r2SCAN meta-GGA gives Mg4AuIn3 [#123] an elastic modulus c11 of 66.9 GPa, an elastic modulus c12 of 39.9 GPa, an elastic modulus c13 of 50.1 GPa, an elastic modulus c33 of 57.2 GPa, an elastic modulus c44 of 16.9 GPa and an elastic modulus c66 of 28.7 GPa.